Calculated properties

a Ga dangling bond back-bonded to three N atoms near the interface of SiO2 on the polar faces of Al0.25Ga0.75N (0.6 Å into the Al0.25Ga0.75N from interface 1, the metal face, (0001), of Al0.25Ga0.75N against SiO2, total charge 0, reaction: among the atoms of Ga-H + HCl, a step that breaks Ga-O, Ga-H and Cl-H and forms Al-Cl and H-H) was studied in HSE (remark: one path at one site in one model; a more direct path may be much lower; an end point may not be fully relaxed; may include a change elsewhere in the stack; the climb out of an intermediate well exceeds this barrier; more than one step, with one saddle converged; not checked against measurements), where its E_a,fwd equals 0.12 eV.
Within HISS, the Si dangling bond with one Ge, one O and one Si neighbour near the interface of HfO2/SiO2 on (001)-oriented Si0.5Ge0.5 strained to Si (0.4 Å into the Si0.5Ge0.5 from interface 4, the lower (001) face of Si0.5Ge0.5 against SiO2, total charge 0, reaction: among the atoms of Si• + HF, a step that breaks Hf-F and forms Si-F) (remark: one path at one site in one model; a more direct path may be much lower; the reactants have a lower arrangement; not checked against measurements) is found to have an E_a,fwd of 1.77 eV.
V_O defect in the interface region of Al2SiO5 on GaN(0001) (1.1 Å into the amorphous Al2SiO5 from interface 2, the N face, (000-1), of GaN against Al2SiO5, total charge 0, reaction: among the atoms of the O vacancy + H2, a step that breaks Al-Si and H-H and forms Al-H, Al-H, Al-H, O-Si and Si-H) was studied in HISS (remark: one path at one site in one model; a more direct path may be much lower; not checked against measurements), where its E_a,fwd equals 2.06 eV and its reverse activation energy equals 2.31 eV.
a normal Si-O bond close to the Si(001)/SiO2 interface (0.7 Å into the amorphous SiO2 from interface 1, total charge 0, reaction: among the atoms of Si-O + HCl, a step that breaks Cl-H and forms Si-Cl and O-H) was studied in r2SCAN+rVV10 (remark: one path at one site in one model; a more direct path may be much lower; not checked against measurements), where its E_a,fwd equals 1.63 eV and its reverse activation energy equals 0.18 eV.
A Si dangling bond (backed by two Si and one Ge, a centre of the Pb family) near the interface of SiO2 on biaxially strained Si0.5Ge0.5(001) (in-plane lattice constant of Si) (0.9 Å into the Si0.5Ge0.5 from interface 1, total charge 0, reaction: Si-F + H2O → Si-OH + HF) was studied in r2SCAN+rVV10 (remark: one path at one site in one model; the reactants have a lower arrangement; not checked against measurements), where its E_a,fwd equals 0.89 eV and its energy change of the reaction (products minus reactants) equals -0.04 eV.
V_O defect in the interface region of Al2O3 on Al0.25Ga0.75N(0001) (2.9 Å into the amorphous Al2O3 from interface 2, the N face, (000-1), of Al0.25Ga0.75N against Al2O3, total charge +1, reaction: H in the O vacancy → the vacancy + H on a nearby anion) was studied in HSE (remark: one path at one site in one model; not checked against measurements), where its E_a,fwd equals 2.34 eV, its reverse activation energy equals 0.50 eV and its energy change of the reaction (products minus reactants) equals 1.84 eV.
a C_3≡Si• defect near the interface of SiO2 on the polar faces of 4H-SiC (0.8 Å into the 4H-SiC from interface 1, the Si face, (0001), of 4H-SiC against SiO2, total charge 0, reaction: Si-H + H′2 → Si-H′ + HH′) was studied in HISS (remark: one path at one site in one model; an end point may not be fully relaxed; the reactants have a lower arrangement; the same calculation in HSE06 missed its lab check), where its E_a,fwd equals 2.91 eV.
Within HSE, a near-interface Ge dangling bond with two O and one Ge back-bonds at GeO2 on Ge(001) (model 2) (1.1 Å into the amorphous GeO2 from interface 1, total charge 0, reaction: Ge-H → H in one of that atom's back bonds) (remark: one path at one site in one model; the bonds that change differ from those named; not checked against measurements) is found to have an E_a,fwd of 1.82 eV, a reverse activation energy of 1.04 eV and an energy change of the reaction (products minus reactants) of 0.79 eV.
Within r2SCAN+rVV10, an S vacancy in the near-interface region of amorphous SiO2 on a single MoS2 layer (1.5 Å into the monolayer MoS2 from interface 2, total charge +1, reaction: H in the S vacancy → the vacancy + H on a nearby anion) (remark: one path at one site in one model; may include a change elsewhere in the stack; not checked against measurements) is found to have an E_a,fwd of 1.67 eV, a reverse activation energy of 0.99 eV and an energy change of the reaction (products minus reactants) of 0.68 eV.
a threefold-coordinated Si atom with one dangling bond and three Si neighbours, near the interface between HfO2 and Si(001) (0.7 Å into the Si from interface 2, the lower (001) face of Si against HfO2, total charge 0, reaction: Si-H → bare Si + H on a nearby anion) was studied in HSE (remark: one path at one site in one model; this method missed its lab check), where its E_a,fwd equals 1.25 eV.
an O vacancy near the interface of Al2O3 on Ga-terminated GaSb(001) (0.2 Å into the amorphous Al2O3 from interface 1, the upper cation-terminated (001) face of GaSb against Al2O3, total charge +1, reaction: H in the O vacancy → the vacancy + H on a nearby anion) was studied in HSE (remark: one path at one site in one model; not checked against measurements), where its E_a,fwd equals 1.84 eV.
a Si dangling bond back-bonded to three O atoms near the interface of SiO2 on Si0.75Ge0.25(110) strained to Si (4.3 Å into the amorphous SiO2 from interface 2, total charge 0, reaction: Si-H + NH3 → Si-NH2 + H2) was studied in r²SCAN (remark: one path at one site in one model; an end point may not be fully relaxed; may include a change elsewhere in the stack; more than one step, with one saddle converged; the path dips below its start; the reactants have a lower arrangement; not checked against measurements), where its E_a,fwd equals 0.96 eV.
an O vacancy in the near-interface region of SiO2 on polar-face GaN (3.0 Å into the amorphous SiO2 from interface 1, the Ga face, (0001), of GaN against SiO2, total charge 0, reaction: among the atoms of Si-Si + HF, a step that breaks Ga-F, Si-Si and O-H and forms Ga-H, Si-F and Si-F) was studied in HSE (remark: one path at one site in one model; a more direct path may be much lower; more than one step, with one saddle converged; not checked against measurements), where its E_a,fwd equals 1.40 eV and its reverse activation energy equals 2.48 eV.